Calculated properties

* HfZrB$_{4}$ (P6/mmm), -1% biaxial strain in the (10-10) plane: HSE06 hybrid DFT computed E$_{g}$ 0.00 eV